Simulation summary

When a cobalt-for-silicon substitution (CoSi) (next to 1 Ge, 2 Si and 1 Sn) in ordered Si₀.₅Ge₀.₃₇₅Sn₀.₁₂₅ (Cmm2) (1-in-16 replacement) is calculated with DFT-PBEsol (remark: doubtful), the net spin moment of the cell is 0.382 μB and the largest spin moment on one atom is 0.097 μB. We ran DFT-PBEsol on Cu substituting for Cd in CdHgZn2S4 (Pm) (1 in 4) (remark: doubtful) and found that its net spin moment of the cell is 0.094 μB and its largest spin moment on one atom is 0.029 μB. When Li₆Nb₂O₆P (P1) (middle dopant–dopant configuration) is calculated with r²SCAN+rVV10 (remark: doubtful: the moment doesn't fit the electron count, so bands are partly filled on this k-mesh), the net spin moment of the cell is 0.667 μB and the largest spin moment on one atom is 0.167 μB. We ran DFT (LDA) on Si substituting for P in KPO2H2 (C2/c) (1 in 4) and found that its net spin moment of the cell is 1 μB and its largest spin moment on one atom is 0.189 μB. When a germanium-for-antimony substitution (GeSb) in AsIn₄P₂Sb (P-4m2) (1-in-4 replacement) is calculated with r²SCAN+rVV10 (remark: doubtful), the net spin moment of the cell is 0.333 μB and the largest spin moment on one atom is 0.096 μB. We ran DFT-PBEsol on an iron-for-phosphorus substitution (FeP) in wurtzite-derived Mg₂N₃P (1-in-6 replacement) and found that its net spin moment of the cell is 1 μB and its largest spin moment on one atom is 0.669 μB. We ran MGGAC on a Zn atom occupying a B lattice site (4-fold site) in KB$_{3}$H$_{8}$ (P2$_{1}$/m) (8.33% Zn) and found that its net spin moment of the cell is 0.999 μB and its largest spin moment on one atom is 0.178 μB. When Ti substituting for Y in KYIn2Cl6 (R3) (1 in 4) is calculated with MS1, the net spin moment of the cell is 0.994 μB and the largest spin moment on one atom is 0.926 μB. We ran DFT-PBEsol on a neutral gallium-on-phosphorus antisite (GaP) (next to 4 Ga) in Ga₂InP₃ (Pmn2₁) (supercell of 24 atoms) (remark: doubtful: the moment doesn't fit the electron count, so bands are partly filled on this k-mesh) and found that its net spin moment of the cell is 0.778 μB and its largest spin moment on one atom is 0.111 μB. When a tellurium-for-iodine substitution (TeI) (site 3 of 4) in ClHgI₂ (P1) (1-in-16 replacement) is calculated with DFT (LDA), the net spin moment of the cell is 1 μB and the largest spin moment on one atom is 0.645 μB. When a phosphorus-for-selenium substitution (PSe) in Cd₂HgS₂Se (Imm2) (1-in-5 replacement) is calculated with r²SCAN+D3(BJ) (remark: doubtful: the moment doesn't fit the electron count, so bands are partly filled on this k-mesh), the net spin moment of the cell is 0.852 μB and the largest spin moment on one atom is 0.185 μB. We ran PBEsol+U on the neutral argon interstitial (Arᵢ) in Ba₃FeO₄ (R-3c) (supercell of 32 atoms) and found that its net spin moment of the cell is 16 μB and its largest spin moment on one atom is 3.571 μB. We ran DFT-r2SCAN on a neutral Ti vacancy (7-fold site) in Ti4Ir2Co (R-3m) (28-atom cell) (remark: doubtful) and found that its net spin moment of the cell is 1.497 μB. We ran optB86b-vdW on a tantalum-for-molybdenum substitution (TaMo) in Mo₂O₈Zr (C2/m) (1-in-8 replacement) and found that its net spin moment of the cell is 1 μB and its largest spin moment on one atom is 0.590 μB. When a nitrogen-for-oxygen substitution (NO) (2-fold site) in O₂Ti (I4/m) (1-in-24 replacement) is calculated with DFT (LDA), the net spin moment of the cell is 1 μB and the largest spin moment on one atom is 0.810 μB. When an oxygen-for-fluorine substitution (OF) (3-fold site) in CrF₄Na₂ (P2₁/c) (1-in-16 replacement) is calculated with r²SCAN+rVV10, the net spin moment of the cell is 15 μB and the largest spin moment on one atom is 3.281 μB. We ran MS1 on a neutral vacancy on the calcium sublattice (VCa) in CaGeO₃ (R-3) (supercell of 40 atoms) and found that its net spin moment of the cell is 2 μB and its largest spin moment on one atom is 0.376 μB. When a neutral vacancy on the gallium sublattice (VGa) (next to 4 Sb) in As₂Ga₇P₃Sb₂ (Cm) (supercell of 42 atoms) is calculated with DFT-PBEsol (remark: doubtful), the net spin moment of the cell is 0.165 μB and the largest spin moment on one atom is 0.029 μB. We ran r²SCAN+rVV10 on Ru substituting for Zn in Ba2ZnO3 (C2/c) (1 in 4) (remark: doubtful: a missing or small moment may come from starting with too little spin, or none) and found that its net spin moment of the cell is 2 μB and its largest spin moment on one atom is 1.214 μB. When Mn substituting for Ru in RuO2 (P42/mnm) (1 in 8) is calculated with WC (remark: doubtful), the net spin moment of the cell is 1.635 μB. When an antimony-for-sulfur substitution (SbS) (site 4 of 6) in HfS₃SeSn (P3m1) (1-in-18 replacement) is calculated with BEEF-vdW (remark: doubtful: the moment doesn't fit the electron count, so bands are partly filled on this k-mesh), the net spin moment of the cell is 0.751 μB and the largest spin moment on one atom is 0.122 μB. When a tellurium-for-iodine substitution (TeI) in IORb₃ (Pm-3m) (1-in-7 replacement) is calculated with MS0, the net spin moment of the cell is 1 μB and the largest spin moment on one atom is 0.269 μB. We ran DFT-r2SCAN on a neutral F vacancy in BaPbF6 (R-3m) (24-atom cell) and found that its net spin moment of the cell is 1 μB and its largest spin moment on one atom is 0.170 μB. When a ruthenium-for-indium substitution (RuIn) in In₂O₇Si₂ (C2/m) (1-in-6 replacement) is calculated with DFT-r2SCAN, the net spin moment of the cell is 1 μB and the largest spin moment on one atom is 0.718 μB. We ran optB88-vdW on a rhodium-for-silicon substitution (RhSi) in thortveitite-type Lu₂O₇Si₂ (Rh doping level: 25%) and found that its net spin moment of the cell is 1 μB and its largest spin moment on one atom is 0.545 μB. When a silicon-for-phosphorus substitution (SiP) (site 5 of 6) in ordered Ga₀.₃₇₅Al₀.₆₂₅P (Amm2) (1-in-16 replacement) is calculated with DFT-HSE06 (remark: doubtful), the net spin moment of the cell is 1 μB. When a manganese-for-magnesium substitution (MnMg) in CaIrO3-type GeMgO₃ (1-in-6 replacement) is calculated with DFT-PBEsol, the net spin moment of the cell is 5 μB and the largest spin moment on one atom is 4.420 μB. When an arsenic-for-carbon substitution (AsC) in CN (Pnnm) (1-in-16 replacement) is calculated with MVS, the net spin moment of the cell is 0.998 μB and the largest spin moment on one atom is 0.218 μB. We ran DFT-r2SCAN on a silicon-for-phosphorus substitution (SiP) in InNa₃O₈P₂ (C2/m) (1-in-8 replacement) and found that its net spin moment of the cell is 1 μB and its largest spin moment on one atom is 0.583 μB. When a neutral platinum-on-tin antisite (PtSn) in CoPt₉Sn₂ (P4/mmm) (supercell of 24 atoms) is calculated with DFT-r2SCAN (remark: not the ground state; doubtful), the net spin moment of the cell is 7.235 μB. When a neutral vacancy on the lanthanum sublattice (VLa) (next to 1 At and 8 Cl) in AtCl₅La₂ (Pm) (supercell of 32 atoms) is calculated with DFT-HSE06 (remark: doubtful), the net spin moment of the cell is 3 μB. We ran DFT-PBEsol on a neutral C interstitial in MnHfAs2 (P-3m1) (32-atom cell) (remark: doubtful) and found that its net spin moment of the cell is 23.86 μB.